Calculated properties

Formula & Symmetry & Theory & Remark & Formation energy [eV/atom] \\
\hline
As$_2$CoLaRu & I$\bar{4}$m2 & DFT (r2SCAN) & - & -0.8 \\
GeHf$_2$O$_8$Sn & Cmm2 & DFT (r2SCAN) & - & -2.7 \\
Be$_3$CdSe$_7$Zn$_3$ & R3m & DFT (LDA) & doubtful: it includes the strain energy of another functional's geometry & -0.6 \\
BaBr$_6$Ca$_2$ & P$\bar{3}$1m & DFT (LDA) & - & -2.4 \\
Ba$_3$Ni$_4$Pt$_4$Sr & Pmm2 & MACE-MPA-0 (machine-learned potential) & - & -0.4 \\
Be$_2$CuGaTe$_4$ & I$\bar{4}$2m & DFT (r2SCAN) & - & -0.4 \\
CaGa$_4$La & Imm2 & r2SCAN+SOC & - & -0.6 \\
Cu$_2$Sc & P6/mmm & DFT (r2SCAN) & - & -0.2 \\